Computed values

Calculations on tricarbonyl(1,3-cyclohexadiene)ruthenium adsorbed on a full inhibitor layer of trimethoxy(propyl)silane (bound by Si(nPr)(OMe)3 + H* → SiC5H13O2* + CH4O; 2.8 per nm²) on amorphous SiO2 with 4.1 OH per nm² (1.45 nm² cell) with transition-state theory on HSE06-D3(BJ)//r2SCAN+rVV10 (remark: not checked against measurements; one patch of a glass that a learned potential made; the slab has a lower form; with estimated vibrations) yield a log10 k_des (k_des in s⁻¹) for desorption of the intact molecule at 150 °C of 12.3.